Computed values

Q: What does vdW-DF2 give for a 2D sheet of tantalum sulfide (Ta₅S₈)?
A: The work function Φ is 6.1 eV.

Task: estimate the HSE06 result for a (0001)-oriented film of intermetallic CoCu₄ (film thickness ~10 Å, {111}-oriented with respect to the parent cubic axes).
Answer: work function Φ 4.7 eV

Q: What does LDA give for the (0001) surface of rhombohedral Ni3Se2 (R32) (19.0 Å film)?
A: The work function Φ is 5.3 eV.

Q: What does HSE06+D3(BJ) give for a 2D sheet of palladium tin telluride (Pd₅SnTe₂) (I4/mmm) (2L) (remark: doubtful)?
A: The work function Φ is 4.6 eV.